Task: estimate the ωB97M-V/SMD//B3LYP-D4 with 12 explicit outer waters and a learned potential's vibrations result for the aqueous conversion of [Sc(C6H4O2)(H2O)4]⁺ (octahedral, singlet, ligand bound by 2 phenolic O) to [Sc(C6H4O2)(H2O)5]⁺ (pentagonal bipyramidal, singlet, ligand bound by 2 phenolic O) (balanced by liquid water; ligand, in any protonation state: catecholate) (remark: not checked against measurements; unsure by about 10 kJ/mol).
Answer: Gibbs energy change under standard-state conditions at 25 °C 10.0 kJ/mol

Q: What does r2SCAN+rVV10 give for Al+P co-substituted HfO2 with the tetragonal P42/nmc structure (cation-site fractions: 9.38% Al, 9.38% P) (relaxed lattice parameters and positions (zero stress), one Hf26Al3P3O64 SQS, no configurational averaging) (remark: this method missed its lab check; the tetragonal cell is distorted, and is tetragonal only on average)?
A: The E − E_mono is 0.5 meV per formula unit.

Q: What does harmonic transition-state theory on r2SCAN+rVV10//rev-vdW-DF2 give for the reaction Hf(cyclo[C(CH2)CHCHCHCH])(CH3O)(MeCp)(CH3)* → Hf(CH3O)(MeCp)(CH3)* + cyclo[C(CH2)CHCHCHCH]* on Si-terminated HfSi(210) (axes b < c < a) (remark: the same calculation in rev-vdW-DF2 missed its lab check on barriers; an adsorbate's ring lies on the surface, and has nearly left its metal)?
A: The log₁₀ of the forward rate constant kf (s⁻¹) at 200 °C is 7.0, the log₁₀ of the forward rate constant kf (s⁻¹) at 300 °C is 7.9 and the log₁₀ of the forward rate constant kf (s⁻¹) at 400 °C is 8.6.

Task: estimate the HSE06 ΔSCF on r2SCAN+rVV10 geometries result for a C atom (in C2H6Al; bonded to 3 H and Al; one of 2 alike) of the adsorbed product of the step O-H* + AlMe3 → O-AlMe2* + CH4 on Si0.5Ge0.5(100) with Si–OH and Ge–H on every dimer, alternating sides along the dimer row (at a coverage of 0.82/nm²) (remark: its lab check passed, but had no case like this; one random arrangement of the alloy; the product may have lower forms).
Answer: C 1s BE (vs. E_vac of the adsorbate-free surface, one-point calibration to experiment) 288.65 eV

Q: What does HSE06 give for the F-for-O substitution in amorphous Ga-Zn oxide with 2 Ga to every 1 Zn (remark: a learned potential made the glass; not checked against measurements)?
A: The standard deviation over sites of the Fermi level, counted upwards from the conduction band minimum, at which the ion takes two electrons and parts into a neutral O vacancy and a distant ion (charge +1) is 0.21 eV.

Task: estimate the CCSD(T)//ωB97X-D3(BJ) result for gaseous CoCp(N2) (name: (cyclopentadienyl)(dinitrogen)cobalt) (remark: not checked against measurements).
Answer: adiabatic ionization potential 6.96 eV and adiabatic electron affinity (EA_a) 0.63 eV

Task: estimate the HISS result for C on Si's site next to C on Si's site in β-Si3N4 (P63/m) (net spin 1 μB at charge +1 and 0 μB at charge 0, in a metastable form at charge +1) (remark: the pair isn't bound at some charges; such values missed their lab check).
Answer: energy released on relaxing charge state +1 from the equilibrium geometry of charge state 0 to its own 0.96 eV, electron–phonon coupling strength (Huang–Rhys factor) in charge state +1, from the geometry of charge state 0 13, accepting-mode phonon energy ħΩ for charge state +1, along the +1/0 configuration coordinate 68 meV, energy released on relaxing charge state 0 from the equilibrium geometry of charge state +1 to its own 1.01 eV, electron–phonon coupling strength (Huang–Rhys factor) in charge state 0, from the geometry of charge state +1 13 and accepting-mode phonon energy ħΩ for charge state 0, along the +1/0 configuration coordinate 72 meV

Task: estimate the r2SCAN result for an O atom (bonded to 1 In and 2 Ga; 2.83 Å from the defect) at an O vacancy with one H 3.2 Å away (charge -1; as H on metal; the missing O was bonded to 3 Ga; the metals nearest to the vacant site are Ga at 1.6 Å, In at 1.8 Å, Ga at 2.1 Å, Ga at 3.1 Å and Ga at 3.4 Å) in amorphous In-Ga oxide (In:Ga = 1:5) (remark: not checked against measurements; a learned potential made the glass; metals trap two of the electrons, and in HSE06 such forms are almost never as stable as charge +1; without the cell's charged background, about 0.2 eV higher per unit of positive charge; with the core hole its sign may differ).
Answer: O 1s binding energy shift in the initial-state approximation, relative to the O mean in the pristine film -0.92 eV and change in the atom's initial-state O 1s binding energy on introducing the defect -0.85 eV

Task: estimate the r2SCAN+rVV10 result for one Ar atom in non-crystalline MgSiO3 (at rest in the lowest-energy site of one cell, centered 2.3 Å from the nearest atom of the pristine glass, shortest contact Ar–O 2.86 Å) (remark: a learned potential made the glass; bonds of the glass change).
Answer: largest harmonic wavenumber of the guest species with the host immobilized 150 cm^-1, 2nd highest harmonic vibrational wavenumber of the guest in the rigid glass 120 cm^-1 and 3rd highest guest harmonic frequency in the frozen-host approximation 60 cm^-1

Q: What does r2SCAN give for C_{O} in monoclinic zirconia (at the O site with 3 Zr neighbors (average distance 2.09 Å), spin moment 0 μB in the +4 charge state and 1 μB in the +3 charge state) (remark: it has rearranged away from the named sites; this method missed its lab check)?
A: The trap level Et − Ev (+3/+4) is 1.78 eV and the trap depth Ec − Et (+3/+4) is 2.37 eV.

Q: What does B2GP-PLYP-D3(BJ)//ωB97X-D3(BJ) give for the gas-phase dissociative electron attachment e⁻ + NbF5(NCMe) → NbF5⁻ + MeCN (NCMe: acetonitrile) (remark: not checked against measurements)?
A: The Eth (thermochemical, 0 K) is -0.95 eV.

Q: What does r2SCAN give for iridium monosilicide (Pnma, no. 62) (structure type MnP, lattice parameters b < a < c, [010] tensile test under uniaxial stress conditions)?
A: The elastic modulus E in the small-strain limit is 97 GPa.

Task: estimate the r2SCAN-D4//ωB97X-D3(BJ) result for the gas-phase oxidative addition Rh(C2H4)2(acac) + PH3 → RhH(C2H4)2(acac)(PH2) (acac: acetylacetonate) (remark: the same calculation in ωB97M-V missed its lab check on transition metals' reaction enthalpies).
Answer: ΔrH(298 K) 11.0 kJ/mol

Q: What does r2SCAN+rVV10 give for F_ad on free-standing 1L 2H-WSe2 at ε_biax = −2%?
A: The thermodynamically stable charge state with the Fermi level at mid-gap is -1 e.

Task: estimate the HSE06 ΔSCF on r2SCAN geometries result for H_{i}-La_{Zr} in zircon (ZrSiO4) (charge 0, atom: Si with 4 O at 1.58 to 1.70 Å, 2.2 Å from the defect) (remark: such values missed their lab check; the frozen core may make Si's shifts 10 to 20% too large).
Answer: Si 2p binding energy shift with respect to the pristine bulk 0.46 eV

Q: What does ωB97M-V/SMD//B3LYP-D4 give for F⁻-induced rupture of the Si–Si bond in the model SiGe cluster Si(OH)3-Si(GeH3)3 in water (3 added explicit waters, c(etchant) = 1 mol/L, along the associative path) (remark: this method missed its lab check)?
A: The relative Gibbs energy of the pre-reactive complex (25 °C, separated reactants as zero) is 14.7 kJ/mol, the free energy of the Si–F bond-forming transition state TS1 relative to the isolated reactants at 25 °C is 40.4 kJ/mol, the G(first intermediate, adduct) − G(separated reactants) at 25 °C is 21.2 kJ/mol, the ΔG(separated reactants → TS2) for Si–Si bond cleavage at 25 °C is 32.9 kJ/mol, the G(INT2) − G(separated reactants) at 25 °C (bond broken, new group on the center) is -3.7 kJ/mol and the TS3 free energy referenced to the free reactants (H transfer, 25 °C) is 13.7 kJ/mol.

Q: What does HISS give for S_{Si}-Ge_{Si} in diamond cubic silicon (Fd-3m, no. 227) (net spin moment: 1 μB for charge +1, 0 μB for charge 0)?
A: The offset ΔQ of the potential energy curve minima for charge states +1 and 0 is 0.48 amu^½ Å and the largest atomic displacement between the +1 and 0 charge states is 0.05 Å.

Q: What does r2SCAN+rVV10 give for the reaction AsH3(g) + CH3* → AsH2* + CH4(g) (exchange with a surface group; the molecule's H atom bonds to the surface group's C atom, and the rest of the molecule stays on the surface) at a surface In atom on otherwise uncovered (110) surface of InAs (next to an H-covered As atom, in-plane cell area 1.57 nm²) (remark: not checked against measurements)?
A: The ΔE_ads before reaction (negative if bound) is -0.64 eV, the E_rxn (separated products vs. separated reactants) is -1.14 eV, the reaction energy to the adsorbed product state, referenced to the separated reactants, before desorption is -1.39 eV and the E_des (product) is 0.25 eV.

Task: estimate the r2SCAN+rVV10//rev-vdW-DF2 result for CH adsorbed on Ir(111) precovered with 5.8 N per nm² (1.03 nm² cell) (remark: the same calculation in rev-vdW-DF2 missed its lab check on clean surfaces).
Answer: E_form using CH4 gas and H2 gas as references 1.17 eV and E_ads − E_ads(clean surface), positive if weaker 0.76 eV

Q: What does RPBE on rescaled r2SCAN geometries give for B_{i} in tantalum disilicide (P6_222, no. 180) (B2H6 and H2 partial pressures of 1 bar each, compound formation neglected) (remark: not checked against measurements)?
A: The log₁₀ ceq (dissolved B atoms per host atom, T = 100 °C) is -16.3, the log₁₀ ceq (dissolved B atoms per host atom, T = 400 °C) is -7.0 and the log₁₀ ceq (dissolved B atoms per host atom, T = 800 °C) is -2.6.

Q: What does DD-PBE0 on HSE06 geometries give for Rh_{In} in cubic indium oxide (charge +2, spin 1, on the In site with 6 O at a mean 2.18 Å, about Ci symmetry, nucleus: O with 1 Rh at 1.87 Å and 3 In at 2.28 to 2.45 Å, 1.87 Å from the atom with the most spin, mean of 2 alike)?
A: The a_iso(¹⁷O) is -11.6 MHz, the anisotropic ¹⁷O hyperfine coupling constant b (A∥ = a + 2b) is 13.2 MHz, the ¹⁷O quadrupole coupling constant is -2.83 MHz and the site spin magnetisation (Voronoi-cell integration) is 0.311 electrons.

Q: What does r2SCAN on HSE06 geometries give for Fe on Ga's site next to Mg on Ga's site in wurtzite GaN (P63mc) (charge -1, spin 5/2, about Cs symmetry, nucleus: Mg with 4 N at 2.03 to 2.05 Å, part of the defect, 3.16 Å from the atom with the most spin) (remark: the sign means little, as η is near 1)?
A: The ²⁵Mg NQCC is -1.43 MHz.

Task: estimate the HSE06 on r2SCAN geometries result for an O atom (bonded to 1 Ga and 2 Zn; 3.97 Å from the defect) at interstitial H (charge +1; as a hydroxyl; nearest metals Zn at 2.4 Å, Zn at 2.5 Å, Zn at 2.5 Å, Ga at 3.0 Å and Zn at 3.0 Å) in Ga-Zn-O in the amorphous phase (Ga:Zn at. ratio 1:1) (remark: such values missed their lab check; a learned potential made the glass).
Answer: ¹⁷O quadrupolar coupling constant C_Q 4.85 MHz

Task: estimate the LAK on r2SCAN geometries result for an O atom (neighbours Ga at 1.94 Å (which has 4 O), Zn at 2.00 Å (4 O), Zn at 2.02 Å (3 O), Zn at 2.04 Å (4 O); 2.5 Å from the defect) at an O vacancy (charge 0; the missing O was bonded to 2 In and 2 Zn; nearest metals Zn at 1.6 Å, In at 1.9 Å, In at 2.4 Å, Zn at 2.6 Å and Ga at 3.3 Å) in a-In–Ga–Zn–O with cation ratio In:Ga:Zn = 1:1:2 (remark: such values missed their lab check; a learned potential made the glass).
Answer: ¹⁷O quadrupolar coupling constant C_Q 2.37 MHz and ηQ 0.81